DFT results

Crystal	Symmetry	Case	Method	Remark	Surface energy [J/m²]
La3Al2O7	I4/mmm	(102) surface plane	r²SCAN+rVV10	-	1.60
Fe4CoAlSi4	P4mm	(110) surface plane	r2SCAN	-	1.87
MgZr2N3	P-3m1	(01-12) surface plane	r2SCAN	-	1.38
Li2Pd2H3	Cmmm	(201) surface plane	r2SCAN	-	0.85
Ru3OsSi4	Im-3m	(100) surface plane	r2SCAN	-	1.92
BiInSe2	R-3m	(10-14) surface plane	r2SCAN	-	0.24
Ti4GaN2	Cmcm	(131) surface plane	r2SCAN	-	2.13
BeAl2Ta2O9	Cc	(001) surface	r2SCAN	-	1.41
LiY6Al3Se14	P3	(20-21) surface plane	r²SCAN+rVV10	-	0.77
NaBaAgSiTe4	I-4	(121) surface plane	r2SCAN	-	0.31
BeFeF4	Cmcm	(110) surface plane	r²SCAN+rVV10	-	0.72
LiCuSb	F-43m	(331) surface plane	r2SCAN	-	0.81
Ga2(CN2)3	R-3c	(11-20) surface plane	r2SCAN	-	0.49
Ta13Nb2	P42/mnm	(110) surface plane	r2SCAN	-	2.69
HfW2N4	Pmc21	(121) surface plane	r2SCAN	-	2.56
MgSnP2	P-4m2	(102) surface	r2SCAN	may be polar	0.81
BiAlSe2	R-3m	(01-15) surface plane	r²SCAN+rVV10	-	0.41
braggite (PdPt3S4)	-	(101) surface plane	r2SCAN	-	1.14
ordered Sn0.25Ge0.5Si0.25	I-42d	(100) surface plane	r2SCAN	-	1.00
BeCdZn2P4	P21	(10-2) surface plane	r2SCAN	-	0.70
YOF	P-4	(101) surface plane	r2SCAN	-	1.06
ReSi	P-6m2	(11-22) surface plane	r2SCAN	-	2.57
Ti3Nb2C3N2	P63mc	(10-12) surface plane	r2SCAN	-	2.56
SrNbO3	Pnma	(010) surface	r2SCAN	-	1.31